Computed values

formula & space group & case & theory & remark & result \\
\hline
Zr2Ni2In & Cmmm & (100) surface, 7.8 Å film & r2SCAN & - & average nearest-neighbor distance ⟨d$_{NN}$⟩ 2.532 Å; height difference between the highest and lowest nuclei in the film 5.887 Å; closest atom–atom distance 2.427 Å \\
BeZn4S5 & R3m & - & HSE06 & - & volume per atom 18.8 Å³ per atom \\
tetragonal HfTi$_{2}$In & P4/mmm & point defect Pb$_{In}$, 1 in 8 & OFR2 & doubtful: it includes the strain energy of another functional's geometry & substitution energy 0.38 eV \\
cubic Ir$_{8}$Al$_{7}$Co & Fd$\bar{3}$m & far pair & HISS & - & density of states N(E) averaged over approximately E$_{F}$ ± 0.4 eV 0.079 states/eV per atom; spin polarization around the Fermi energy 3.86 %; total magnetic moment per cell 5.57 μ_B; maximum atom-resolved spin moment 2.473 μ_B \\
Ga2B3P5 & Cm & - & MN15-L & - & calculated bandgap 0.90 eV \\
LaSc3Al8 & Cm & Mg substituting for Sc (next to 12 Al, 3 La and 1 Sc), 1 in 9 & HISS & - & density of states N(E) averaged over approximately E$_{F}$ ± 0.4 eV 0.420 states/eV per atom \\
HfTaPd6 & P63/mmc & - & r2SCAN & - & unit cell dimension a 5.562 Å; length of lattice vector c 9.251 Å \\
CuGe3As4 & Pmn21 & - & r2SCAN & - & formation energy 0.01 eV atom⁻¹ \\
orthorhombic CaIrPtSi$_{2}$ & Cmme & point defect Ag$_{Ir}$, 1 in 6 & HSE06 & - & density of states N(E) averaged over approximately E$_{F}$ ± 0.4 eV 0.286 states/eV per atom \\
orthorhombic CsKPt$_{2}$O$_{4}$ & Amm2 & - & optPBE-vdW & - & calculated bandgap 0.00 eV \\
orthorhombic CuInSSe & I2$_{1}$2$_{1}$2$_{1}$ & point defect Pb$_{Cu}$, 1 in 8 & r²SCAN+SOC & doubtful: it includes the strain energy of another functional's geometry & substitution energy 1.74 eV \\
K2NaH3Cl6 & C2/m & - & HSE06 & - & formation energy -1.29 eV atom⁻¹ \\